Calculated properties

Crystal; System; Functional; Remark; Dissolution energy of N from NH3 with formation of H2O [eV per N]
free-standing rutile (P42/mnm) GeO2(110) slab with 6 cation layers; 2 × 1 lateral cell, no adsorbates, 2 N-for-O substitutions and 1 O vacancy per 36 Å² of cell area, dopants in the outermost cation plane; one-shot HSE06 on r2SCAN+rVV10 orbitals and geometries; not checked against measurements; 1.451